- low-density non-crystalline InGaZnO$_4$ (mass density 5.53 g/cm³), Ga atom (bonded to 4 O; 3.90 Å from the defect) at an O vacancy holding one H (charge -1; as H on metal; the missing O was bonded to 1 In, 1 Ga and 1 Zn; nearest metals Zn at 1.8 Å, In at 2.4 Å, Ga at 2.8 Å, In at 2.9 Å and Zn at 3.0 Å): r2SCAN meta-GGA (remark: not checked against measurements; a learned potential made the glass; metals trap two of the electrons, and in HSE06 such forms are almost never as stable as charge +1; includes a lasting rearrangement of the glass; without the cell's charged background, about 0.2 eV higher per unit of positive charge; with the core hole its sign may differ) Ga 1s XPS binding energy shift (initial-state approximation) referenced to the mean of all Ga sites in the defect-free film 0.25 eV, ΔE$_B$(Ga 1s, initial state) with respect to the same site in the defect-free cell 0.11 eV
- α-quartz SiO2 (P3221), Cr migration by the interstitial mechanism, path: the lowest for long-range travel along one line, charge 0: r2SCAN meta-GGA (remark: a rival form or path lies close; the supercell may bias an open shell's anisotropy; not checked against measurements) biaxial strain sensitivity of the activation energy for migration, (001) plane, tension positive -21 meV/%, smallest signed change in migration barrier per unit tensile strain over all orientations, uniaxial stress along [100] -14 meV/%, maximum strain derivative of the migration barrier over orientations, uniaxial stress along [100] (tensile strain positive) -1 meV/%
- surface-hydroxylated m-HfO$_2$($\bar{1}$11) (2.3 OH_t and 2.3 OH_br per nm²), N atom (bonded to 2 C and Si, and to Hf of the surface) of intact adsorbed SiH(NMe2)3, coverage 0.76 per nm²: r2SCAN on r2SCAN+rVV10 geometries ground-state Bader charge of N -1.46 e, q$_{Bader}$(N) with the core hole (hole charge included) -1.30 e, Bader electron gain ΔN of the adsorbate in response to core ionization (overestimates the transferred charge) 0.15
- (001) face of silicon (2×1 structure, rest of the surface covered with H), band of the Ge-Si stretch of SiH3 bonded to Ge (mixed with the motion of the slab's own bonds; one mode per cell) at the reacting site after the step SiH3Cl(g) → SiH3* + Cl* (at neighbouring atoms of two dimers in one row (bare Ge and bare Ge)), 2.4 nm² cell: DFT (PBEsol) (remark: the product may have lower forms) mean length of the bonds involved in the stretch 2.379 Å
- clean Ru(0001) surface, reaction [CHO2]* + Ru(tmm)(CO)3 → [CHO2]Ru(tmm)(CO)2* + CO (Ru(tmm)(CO)3 = tricarbonyl(trimethylenemethane)ruthenium) at a full inhibitor layer of HCOOH (bound by HCOOH → CHO2* + ½ H2; 7.6 per nm²), less one molecule per cell,, 1.57 nm² cell, gas at 10 Pa: transition-state theory on r2SCAN+rVV10 (remark: not checked against measurements; from a constrained structure, not a true saddle; the final products' energy is unknown; with estimated vibrations) log10 of net reaction events per site per second at 150 °C, disregarding competing reactions -23.6, log10 of net reaction events per site per second at 250 °C, disregarding competing reactions -19.4, log10 of net reaction events per site per second at 350 °C, disregarding competing reactions -16.4